DFT results

## (100)-oriented ThAsS surface in P4/nmm, tetragonal, 7.9 Å thick layer
DFT-r2SCAN results
mean distance to the nearest neighbour: 2.807 Å
distance between the film's outermost nuclei: 6.470 Å
shortest distance between two atoms: 2.623 Å

## (010)-oriented Au4Cu2Zn3 surface in C2/m, monoclinic, 5.7 Å thick layer
DFT-PBEsol results
work function: 4.74 eV

## Ti2Rh4Ni2B in I4/mmm, tetragonal
DFT-PBEsol results
density of states within about 0.2 eV of the Fermi level: 0.643 states/eV per atom
shear modulus (Hill average): 97.14 GPa
Young's modulus (Hill average): 257.1 GPa
elastic constant C11: 405.0 GPa
elastic constant C12: 157.5 GPa
elastic constant C13: 178.4 GPa

## BaCo2Si2, slab cut parallel to the (101) plane, approximately 11 Å thick, indexed in the ordered unit cell, with As on the outermost Si sites
DFT-PBEsol results
work function: 4.29 eV